DFT results

Within RPBE//rev-vdW-DF2, the cleavage of AlCl4* into AlCl3* and Cl* on Al/Cu-terminated η2-CuAl(001) (setting with b shortest and a longest) is found to have an E<sub>a</sub> from the adsorbed reactant of 0.01 eV. Within optB88-vdW//rev-vdW-DF2, SiHI<sub>2</sub>(ads) → SiI<sub>2</sub>(ads) + H(ads) on Mo<sub>3</sub>Si(110) (Si termination, Cl precoverage 4.4 nm⁻²) (1.35 nm² cell) (remark: the same calculation in rev-vdW-DF2 missed its lab check on clean surfaces' barriers; the layer rearranges into a higher form than its reference, and a lower one may exist) is found to have an E<sub>a</sub> from the adsorbed reactant of 0.51 eV. Within RPBE//rev-vdW-DF2, the reaction ScCp3* → ScCp2* + (Cp)* on Al/Sc-terminated Al3Sc(111) precovered with 10.3 Sc per nm² (2.03 nm² cell) (remark: an adsorbed state may be short-lived; it may split as it lands; the program warned about an electronic state; only an estimate, as no saddle converged) is found to have an E<sub>a</sub> from the adsorbed reactant of 0.01 eV. Within r2SCAN+rVV10//rev-vdW-DF2, the reaction AlH(N(CH3)2)2* → Al(N(CH3)2)2* + H* on Al-terminated Ni2Al3(10-11) (remark: the same calculation in rev-vdW-DF2 missed its lab check) is found to have an E<sub>a</sub> from the adsorbed reactant of 1.01 eV and an apparent activation energy relative to the gas-phase reactant of -2.43 eV.